DFT results

- tetragonal AuLiTi (space group I4mm, no. 107), cell parameters taken from TiPdAu: DFT-LDA magnetization M 0.00 μB/atom
- D03-ordered triiron aluminide: PBEsol+SOC magnetization M 1.47 μB/atom [experiment: saturation moment per atom = 1.3 μB]